Calculations on Hg1 Sb1 Zn1 (space group P4/nmm, tetragonal) with PBE yield a min. optical phonon freq. at Γ (imag. as negative) of 16.51 cm-1.

With PBEsol, we obtain for monoclinic Ba₂BiTaO₆ (-0.5% biaxial strain in the (100) plane) a volume per atom of 16 Å^3/atom.

With MACE-MPA-0 (machine-learned potential), we obtain for Fe1 Mn1 S1 Se1 (space group R3m, rhombohedral) a volume per atom of 17 Å^3/atom.

Calculations on Fe2 Mn3 Ni5 (space group P4/mmm, tetragonal) (+1.5% biaxial strain in the (001) plane) with PET-OMat-S (machine-learned potential) yield a strain-induced change in total energy of 3.735 meV/atom and a mean in-plane normal stress in the tension-positive convention of 3.408 GPa.

Calculations on AgSe (space group Cccm) with PBEsol yield a DOS within ~0.4 eV of E_F of 0.359 states/eV per atom.

In experiments on unstrained MnNiO3 (R-3), the saturation moment per atom is 0.088 μB (298 K, room temperature, not ground state). Calculations on ilmenite-type MnNiO3 (space group R-3) (+4.5% uniaxial strain along [1-100]) with r2SCAN (remark: not the ground state) yield a magnetic moment per atom of 1.0 μ_B/atom.

Calculations on sodium bismuth disulfide (space group R-3m, rhombohedral) (-1% biaxial strain in the (0001) plane) with PET-OMAD-S (machine-learned potential) yield a volume per atom of 23 Å^3/atom.

Calculations on BaPbFeO3 (space group Imm2) (at 2.5 GPa) with PET-OMat-S (machine-learned potential) yield a volume per atom of 17 Å^3/atom.

Calculations on Mo1 S1 Te3 Zr1 (space group P3m1, trigonal) with PBE (remark: doubtful) yield a DOS within ~0.2 eV of E_F of 0.325 states/eV per atom.

Calculations on NiN6H12O4 (space group C2/m) (+2.4% uniaxial strain along [010]) with rev-vdW-DF2 yield a largest atomic spin magnetic moment of 1.449 μB, a strain-induced change in total energy of 0.150 meV/atom and a uniaxial stress σ (positive in tension) of 0.687 GPa.

Calculations on Cd1 Cu1 O4 Zn2 (space group Pm, monoclinic) with SevenNet-0 (machine-learned potential) yield a bulk modulus K of 117 GPa.

With optB86b-vdW, we obtain for Ga4PAs2Sb (space group Cm) (remark: doubtful: it includes the strain energy of another functional's geometry) an E_form of -0.3 eV atom⁻¹.